First-principles data

Ag$_2$CuNi$_4$Co$_5$ (Cm, no. 8)
functional: GGA-PBEsol
remark: doubtful: the cells may differ in a second way, such as a distortion that only some of them made, so their differences needn't come from the stated change
ΔE$_{mix}$ vs. Cm Co$_5$Ni$_4$Cu$_3$ and Cm Co$_5$Ni$_4$Ag$_3$: 32.83 meV atom⁻¹

AgCu$_2$Ni$_4$Co$_5$ (Cm, no. 8)
functional: EAM (force field)
remark: doubtful: the cells may differ in a second way, such as a distortion that only some of them made, so their differences needn't come from the stated change
ΔE$_{mix}$ vs. Cm Co$_5$Ni$_4$Cu$_3$ and Cm Co$_5$Ni$_4$Ag$_3$: 20.50 meV atom⁻¹